Calculated properties

single Ru adatom on 1L-WS<sub>2</sub>; transition-state theory on PBEsol with r2SCAN+rVV10's prefactor (remark: the same calculation in r2SCAN+rVV10 missed its lab check on barriers); adatom hop rate per path along the easy diffusion direction at 25 °C 2.8e-08 s⁻¹; adatom hop rate per path along the easy diffusion direction at 100 °C 0.00044 s⁻¹; adatom hop rate per path along the easy diffusion direction at 250 °C 27 s⁻¹; adatom hop rate per path along the easy diffusion direction at 400 °C 13000 s⁻¹
isolated Ir adatom on strained Ru(0001) (in-plane ε<sub>xx</sub> = ε<sub>yy</sub> = −3%); transition-state theory on PBEsol with r2SCAN+rVV10's prefactor (remark: not checked against measurements); adatom hop rate per path along the easy diffusion direction at 25 °C 470000 s⁻¹; adatom hop rate per path along the easy diffusion direction at 100 °C 1.1e+07 s⁻¹; adatom hop rate per path along the easy diffusion direction at 250 °C 3.6e+08 s⁻¹; adatom hop rate per path along the easy diffusion direction at 400 °C 2.6e+09 s⁻¹
isolated Ru adatom on strained Rh(111) (in-plane ε<sub>xx</sub> = ε<sub>yy</sub> = −3%); transition-state theory on PBEsol (remark: not checked against measurements); adatom hop rate per path along the easy diffusion direction at 25 °C 8.6e+09 s⁻¹; adatom hop rate per path along the easy diffusion direction at 100 °C 2.6e+10 s⁻¹; adatom hop rate per path along the easy diffusion direction at 250 °C 9.2e+10 s⁻¹
isolated W adatom on strained Ir(111) (in-plane ε<sub>xx</sub> = ε<sub>yy</sub> = −3%); transition-state theory on RPBE with r2SCAN+rVV10's prefactor (remark: not checked against measurements); adatom hop rate per path along the easy diffusion direction at 25 °C 730 s⁻¹; adatom hop rate per path along the easy diffusion direction at 100 °C 63000 s⁻¹; adatom hop rate per path along the easy diffusion direction at 250 °C 1e+07 s⁻¹; adatom hop rate per path along the easy diffusion direction at 400 °C 1.7e+08 s⁻¹
single Mo adatom on the Cu(111) surface alloy with 25 at.% In in the outermost layer; transition-state theory on PBEsol with r2SCAN+rVV10's prefactor (remark: not checked against measurements; functionals disagree on its spin; the added element's arrangement is assumed); adatom hop rate per path along the easy diffusion direction at 25 °C 420 s⁻¹; adatom hop rate per path along the easy diffusion direction at 100 °C 37000 s⁻¹; adatom hop rate per path along the easy diffusion direction at 250 °C 6e+06 s⁻¹; adatom hop rate per path along the easy diffusion direction at 400 °C 1e+08 s⁻¹
a single Ir adatom on Co(0001) under 3% of biaxial compression; transition-state theory on RPBE (remark: not checked against measurements; only a scale, as the barrier is under 3 kT); adatom hop rate per path along the easy diffusion direction at 250 °C 1.2e+11 s⁻¹; adatom hop rate per path along the easy diffusion direction at 400 °C 2.2e+11 s⁻¹
adsorbed Mo monomer on the clean (001) surface of beta-Mo<sub>2</sub>N; transition-state theory on rev-vdW-DF2 (remark: the same calculation in r2SCAN+rVV10 missed its lab check on barriers; the adatom is metastable, as it's lower once it enters or rearranges the surface); adatom hop rate per path along the easy diffusion direction at 25 °C 2.7 s⁻¹; adatom hop rate per path along the easy diffusion direction at 100 °C 640 s⁻¹; adatom hop rate per path along the easy diffusion direction at 250 °C 330000 s⁻¹; adatom hop rate per path along the easy diffusion direction at 400 °C 1e+07 s⁻¹
a single H adatom on bare TiN(111), ending in Ti; transition-state theory on RPBE with rev-vdW-DF2's prefactor (remark: the same calculation in r2SCAN+rVV10 missed its lab check on barriers; the program warned about an electronic state; the slab's magnetism may be an artefact); adatom hop rate per path along the easy diffusion direction at 25 °C 2.6e+07 s⁻¹; adatom hop rate per path along the easy diffusion direction at 100 °C 3.9e+08 s⁻¹; adatom hop rate per path along the easy diffusion direction at 250 °C 8.6e+09 s⁻¹; adatom hop rate per path along the easy diffusion direction at 400 °C 4.9e+10 s⁻¹
isolated Ni adatom on Mo(110); transition-state theory on PBEsol with r2SCAN+rVV10's prefactor (remark: the same calculation in r2SCAN+rVV10 missed its lab check on barriers); adatom hop rate per path along the easy diffusion direction at 25 °C 47000 s⁻¹; adatom hop rate per path along the easy diffusion direction at 100 °C 1.5e+06 s⁻¹; adatom hop rate per path along the easy diffusion direction at 250 °C 7.8e+07 s⁻¹; adatom hop rate per path along the easy diffusion direction at 400 °C 6.9e+08 s⁻¹
single Ru adatom on the W(110) surface alloy with 25 at.% Ta in the outermost layer; transition-state theory on PBEsol with r2SCAN+rVV10's prefactor (remark: not checked against measurements; the added element's arrangement is assumed); adatom hop rate per path along the easy diffusion direction at 25 °C 1.7e-08 s⁻¹; adatom hop rate per path along the easy diffusion direction at 100 °C 0.00018 s⁻¹; adatom hop rate per path along the easy diffusion direction at 250 °C 7.4 s⁻¹; adatom hop rate per path along the easy diffusion direction at 400 °C 2600 s⁻¹
isolated chlorine atom adsorbed on the graphene basal plane; transition-state theory on r2SCAN+rVV10 (remark: this method missed its lab check on barriers; only a scale, as the barrier is under 3 kT); adatom hop rate per path along the easy diffusion direction at 25 °C 5e+11 s⁻¹; adatom hop rate per path along the easy diffusion direction at 100 °C 5.5e+11 s⁻¹; adatom hop rate per path along the easy diffusion direction at 250 °C 6.1e+11 s⁻¹; adatom hop rate per path along the easy diffusion direction at 400 °C 6.4e+11 s⁻¹
isolated W adatom on Pt(111); transition-state theory on PBEsol with r2SCAN+rVV10's prefactor (remark: the same calculation in r2SCAN+rVV10 missed its lab check on barriers); adatom hop rate per path along the easy diffusion direction at 25 °C 370000 s⁻¹; adatom hop rate per path along the easy diffusion direction at 100 °C 9.7e+06 s⁻¹; adatom hop rate per path along the easy diffusion direction at 250 °C 4.1e+08 s⁻¹; adatom hop rate per path along the easy diffusion direction at 400 °C 3.2e+09 s⁻¹